Simulation summary

formula, symmetry, functional, shear modulus (Hill average) [GPa], Young's modulus (Hill average) [GPa], highest zone-centre vibration of the computed cell [cm⁻¹], energy of mixing from ZrTe and ZrSe in the P-6m2 structure [meV/atom], Poisson's ratio (Hill average), longitudinal speed of sound in a polycrystal [km/s]
Zr₃Te₂Se, #155, optPBE-vdW, 58.34, 146.0, 222.2, 39.66, 0.251, 4.931